Computed values

[DFT (r2SCAN)] La2TiIr4Ge3 (space group P-4m2): wavelength at the reflectance minimum = 690 nm, minimum reflectance of the dip = 44 %
[DFT (r2SCAN)] FeAuAl2 (space group P4/mmm): wavelength at the reflectance minimum = 530 nm, minimum reflectance of the dip = 47 %
[DFT (r2SCAN)] Ti3Rh (space group Immm): wavelength at the reflectance minimum = 400 nm, minimum reflectance of the dip = 47 %
[DFT (r2SCAN)] Y2AlSnC (space group P4/mmm): wavelength at the reflectance minimum = 410 nm, minimum reflectance of the dip = 46 %
[DFT (r2SCAN)] Zr3NiRu2Ga3 (space group P-62m): wavelength at the reflectance minimum = 560 nm, minimum reflectance of the dip = 50 %
[DFT (r2SCAN)] HfOsGe (space group P-62m): wavelength at the reflectance minimum = 650 nm, minimum reflectance of the dip = 39 %
[DFT (r2SCAN)] ScMnAl5 (space group P4/mmm): wavelength at the reflectance minimum = 560 nm, minimum reflectance of the dip = 52 %
[DFT (r2SCAN)] RhPdZn2 (space group Fm-3m): wavelength at the reflectance minimum = 610 nm, minimum reflectance of the dip = 52 %